Simulation summary

When V_O + H + F near the a-SiO$_2$/a-InGaZnO$_4$ interface (model 2) (1.2 Å from interface 1 on the amorphous InGaZnO$_4$ side) is calculated with r2SCAN meta-GGA (remark: one site in one model; the defect moves or rebonds away from this site; a nearby site is lower; a lower structure may be missing; not checked against measurements), the passivation reaction energy (negative if exothermic) exchanging atoms with H2 molecules and F2 molecules (Fermi level at mid-gap of amorphous InGaZnO4) is -4.87 eV and the passivation reaction energy (negative if exothermic) from HF (Fermi level at mid-gap of amorphous InGaZnO4) is -2.05 eV.
We ran r2SCAN meta-GGA on a V_O + H + F complex near the a-HfO$_2$/a-In$_3$GaZn$_2$O$_8$ interface (0.1 Å from interface 1 on the amorphous HfO$_2$ side) (remark: one site in one model; a lower structure may be missing; not checked against measurements) and found that its passivation reaction energy (negative if exothermic) exchanging atoms with H2 molecules and F2 molecules (Fermi level at mid-gap of amorphous In3GaZn2O8) is -4.41 eV and its passivation reaction energy (negative if exothermic) from HF (Fermi level at mid-gap of amorphous In3GaZn2O8) is -1.59 eV.